Simulation summary

* YAl6 (space group P4/nbm): MGGAC electronic density of states near the Fermi level (within about 0.4 eV) 0.228 states/eV per atom
* Cu₇Ag₃ (space group P4/mmm, #123): r2SCAN a-axis length 2.865 Å, c-axis lattice parameter 16.10 Å, density 9.657 g/cc, ⟨d_NN⟩ 2.546 Å, min. internuclear distance 2.459 Å